Computed values

Ca-doped rutile TiO2 with 1 Ca replacing Ti and 1 O vacancy per 16 formula units, lowest arrangement found, stress-free, space group Fmm2, the ideal rutile cell's axes a ≤ b by DFT-LDA (remark: the same calculation in r2SCAN+rVV10 missed its lab check; the rutile cell can't hold a distortion that may lower it; the cell is polar, so this may be a frozen ferroelectric's response; undoped rutile TiO2 comes out much too soft) -> ω_soft (E ∥ a) 88 cm-1, ω_soft (E ∥ b) 88 cm-1, wavenumber of the soft transverse optical phonon polarised along c 51 cm-1, soft-mode dielectric strength normalised to the sum over all polar phonons (E ∥ a) 0.14, relative contribution of the soft mode to the lattice dielectric constant along b 0.14, soft-mode share of the c-axis lattice permittivity 0.67
unsupported (110) thin film of fluorite-structured CeO2 (Fm-3m) with 8 cation layers, H2O uptake: 1 per 42 Å² per face by r²SCAN+rVV10 (remark: not checked against measurements; sensitive to the arrangement of H; the k-mesh can miss a band edge) -> ionization energy of the surface with the higher vacuum level 6.25 eV, lower of the two faces' vacuum levels minus the valence band edge energy 6.20 eV, electron affinity (E_vac − EC), higher-E_vac face 4.19 eV, electron affinity χ at the face with the lower vacuum level 4.15 eV, computed energy gap (counting any surface states) 2.05 eV